magnesium-doped wurtzite ZnO (33.3% of cation sites), (0001) film, in-plane biaxial strain +1%, a single quasi-random Zn₃₂Mg₁₆O₄₈ configuration, best (lowest) unconstrained path found for reversing P in 48 f.u. by HSE06 on r2SCAN+rVV10 geometries → calculated band gap (at the transition state) 3.35 eV
tetragonal (P42/nmc) HfO₂ co-doped with 3.12 at.% Ca and 6.25 at.% Nb (cation basis), fully relaxed, single Hf₂₉Nb₂CaO₆₄ SQS by HSE06 (remark: not checked against measurements; the tetragonal cell is distorted, and is tetragonal only on average) → calculated band gap (counting any defect levels) 4.96 eV
polar orthorhombic (Pca21) ZrO2, (001) film at 0% biaxial strain, lowest unconstrained path found for polarization reversal in 32 formula units by HSE06 on r2SCAN+rVV10 geometries → calculated band gap (at the transition state) 5.59 eV
wurtzite AlN alloyed with Zn and Si at 16.7% and 16.7% of the cation sites, respectively, (0001) epitaxial film, +3% biaxial strain, alloy modeled by one Al₃₂Zn₈Si₈N₄₈ SQS by HSE06 on r2SCAN+rVV10 geometries (remark: this method missed its lab check) → calculated band gap (counting any defect levels) 3.79 eV
wurtzite AlN alloyed with Mg and Si at 8.33% and 8.33% of the cation sites, respectively, zero stress, single Al₄₀Mg₄Si₄N₄₈ SQS, homogeneous polarization switching via the nonpolar h-BN-like phase by HSE06 on r2SCAN+rVV10 geometries → calculated band gap (at the transition state) 4.33 eV
perovskite SrTiO₃ with 1 Ti replaced by In and 1 O by F in a supercell of 8 formula units, lowest-energy config. found, stress σ = 0, s.g. P1 by HSE06 on r2SCAN+rVV10 geometries (remark: not checked against measurements) → calculated band gap 3.62 eV
t-phase ZrO₂ (P42/nmc) with 3.12% Zn (cation-site basis) and 1.56% compensating O vacancies (O-site basis), film constrained in plane to the (001) net of the polar phase, biaxially strained by 0%, own lowest-energy orientation, alloy modeled by one Zr₃₁ZnO₆₃ SQS by r2SCAN (remark: not checked against measurements) → calculated band gap (counting any defect levels) 4.45 eV
rutile-structured TiO₂ with Ti-site co-substitution of 1 Al and 1 V per 8-f.u. supercell, lowest-energy config. found, stress σ = 0, s.g. P1 by HSE06 on r2SCAN+rVV10 geometries (remark: not checked against measurements) → calculated band gap 3.01 eV
GaN in the sodium chloride structure with Mg occupying 4.17% of the cation positions and O occupying 4.17% of the anion positions, fully relaxed, single Ga₄₆Mg₂N₄₆O₂ SQS by LDA (remark: the same calculation in HSE06 missed its lab check) → calculated band gap (counting any defect levels) 0.64 eV
rock-salt AlN co-doped with 25 at.% Ca and 12.5 at.% V (cation basis), fully relaxed, single Al₃₀Ca₁₂V₆N₄₈ SQS by HSE06 on r2SCAN+rVV10 geometries (remark: this method missed its lab check) → calculated band gap (counting any defect levels) 2.16 eV
Ti-doped polar orthorhombic ZrO₂ (Pca2₁) with Ti on 6.25% of cation sites, (111) film, in-plane biaxial strain -1%, a single quasi-random Zr₃₀Ti₂O₆₄ configuration, best (lowest) unconstrained path found for reversing P in 32 f.u. by HSE06 on r2SCAN+rVV10 geometries → calculated band gap (at the transition state) 4.97 eV
rutile TiO₂/SiO₂ (001) superlattice, 1 and 1 cation planes in turn, stress-free, space group Cmmm by HSE06 on r2SCAN+rVV10 geometries (remark: not checked against measurements) → calculated band gap 2.70 eV
lutetium-doped wurtzite AlN (16.7% of cation sites), (0001) film, in-plane biaxial strain -3%, a single quasi-random Al₄₀Lu₈N₄₈ configuration, best (lowest) unconstrained path found for reversing P in 48 f.u. by HSE06 on r2SCAN+rVV10 geometries → calculated band gap (at the transition state) 4.45 eV
monoclinic (P21/c) Hf0.5Zr0.5O2 with Ga on 18.8% of the cation sites and compensating vacancies on 4.69% of the O sites, stress-free, one quasi-random Hf13Zr13Ga6O61 cell by HSE06 on r2SCAN+rVV10 geometries (remark: not checked against measurements) → calculated band gap (counting any defect levels) 5.35 eV
Te-doped polar orthorhombic HfO₂ (Pca2₁) with Te on 3.12% of cation sites, fully relaxed, single Hf₃₁TeO₆₄ SQS by HSE06 (remark: not checked against measurements) → calculated band gap (counting any defect levels) 4.91 eV
2D In₂Se₃ (monolayer, structure type α-In₂Se₃), εxx = εyy = -4%, geometry optimized from a polar structure, bottom metal CN = 4, top metal CN = 6 by r2SCAN (remark: not checked against measurements; another form is lower than the polar one) → calculated band gap 1.24 eV
polar o-HfO₂ with 6.25% of the cations replaced by Al and 1.56% of the O sites left vacant as compensation, (001) film, in-plane biaxial strain +2%, a single quasi-random Hf₃₀Al₂O₆₃ configuration, best (lowest) unconstrained path found for reversing P in 32 f.u. by HSE06 on r2SCAN+rVV10 geometries → calculated band gap (at the transition state) 5.16 eV
perovskite BaTiO₃ with 1 substitutional Ba_Ti and 1 V_O in 8 formula units, most stable configuration found, cell and ions fully relaxed, Cm symmetry by HSE06 on r2SCAN+rVV10 geometries (remark: not checked against measurements) → calculated band gap 3.90 eV
Al₀.₇₅Sc₀.₂₅N in the flat-layer P6_3/mmc-type hexagonal structure (planarity imposed), 16.7% of cation sites occupied by Y, in-plane lattice fixed to that of wurtzite (0001) at +3% biaxial strain, one Al₂₈Sc₁₂Y₈N₄₈ special quasirandom structure by PBEsol (remark: the same calculation in HSE06 missed its lab check) → calculated band gap (counting any defect levels) 1.28 eV
polar orthorhombic (Pca21) HfO2 with Si on 6.25% of the cation sites, clamped to the polar phase's (111) plane at 0% biaxial strain, in its own lowest orientation, one quasi-random Hf30Si2O64 cell by r2SCAN (remark: not checked against measurements) → calculated band gap (counting any defect levels) 4.96 eV
Sn-doped polar orthorhombic HfO₂ (Pca2₁) with Sn on 12.5% of cation sites, fully relaxed, single Hf₂₈Sn₄O₆₄ SQS by HSE06 (remark: not checked against measurements) → calculated band gap (counting any defect levels) 5.57 eV
manganese-doped Hf₀.₅Zr₀.₅O₂, monoclinic P21/c polymorph, 6.25% cation-site substitution, 3.12% of O sites vacant as compensation, fully relaxed, single Hf₁₅Zr₁₅Mn₂O₆₂ SQS by HSE06 (remark: not checked against measurements) → calculated band gap (counting any defect levels) 4.02 eV
rock salt AlN with Ca on 4.17% of the cation sites and Zr on 4.17% of the cation sites, stress-free, one quasi-random Al44Ca2Zr2N48 cell by HSE06 on r2SCAN+rVV10 geometries (remark: this method missed its lab check) → calculated band gap (counting any defect levels) 3.79 eV
polar orthorhombic (Pca21) Hf0.5Zr0.5O2 with Nd on 18.8% of the cation sites and compensating vacancies on 4.69% of the O sites, stress-free, one quasi-random Hf13Zr13Nd6O61 cell by HSE06 on r2SCAN+rVV10 geometries (remark: not checked against measurements; the polar phase is strongly distorted; 4f levels left out) → calculated band gap (counting any defect levels) 5.19 eV